Computed values

| Formula | Case | Functional | Remark | q_O (IAO, ground state) [e] |
|---|---|---|---|---|
| HfO₂/SiO₂ on s-Si₀.₇₅Ge₀.₂₅(001) (pseudomorphic to Si) | O atom (bonded to 2 Si at 1.65 to 1.66 Å with an angle of 144°; 3.3 Å from the defect's centre; 2.8 Å into the amorphous SiO2 from the SiO2/HfO2 interface nearest the channel's lower face) at a Si dangling bond (backed by two Ge and one Si) with added S (charge -1; 0.2 Å into the Si0.75Ge0.25 from the Si0.75Ge0.25/SiO2 interface at the channel's lower face) in a stack | HSE06 | one small model of the interface; the alloy is an ordered stand-in | -0.90 |
| layer of (001)-oriented m-HfO₂ with an amorphous SiO₂ underlayer | O atom (bonded to 1 Si at 1.57 Å and 1 Hf at 2.00 Å with an angle of 152°; 3.1 Å from the defect's centre; 1.5 Å into the amorphous SiO2 from the interface) at an O vacancy with added 2 H (charge -2; 1.2 Å into the monoclinic HfO2 from the interface) in a stack | HSE06 | one small model of the interface | -0.84 |
| amorphous SiO2 on amorphous InGaZnO4 | added O atom (bonded to 1 O at 1.45 Å, 1 Ga at 1.87 Å and 1 Zn at 2.00 Å; 1.7 Å into the amorphous InGaZnO4 from the interface) at interstitial O (charge 0; 1.7 Å into the amorphous InGaZnO4 from the interface) in a stack | HSE06 | one small model of the interface | -0.55 |
| (001)Si/SiO₂ structure at 1.5% equibiaxial compressive strain | O atom (bonded to 2 Si at 1.63 to 1.72 Å with an angle of 135°; 2.9 Å from the defect's centre; 0.5 Å into the Si from the interface) at a Si vacancy (charge -2; 2.1 Å into the Si from the interface) in a stack | HSE06 | one small model of the interface | -0.90 |